Calculated properties

When monoclinic ordered Rb₀.₅K₀.₂₅Na₀.₂₅PbSb in Cm, #8 is calculated with HSEsol+SOC (remark: doubtful: it includes the strain energy of another functional's geometry), the energy of mixing from RbKPb2Sb2 and RbNaPb2Sb2 in the P3m1 structure is 4.696 meV/atom.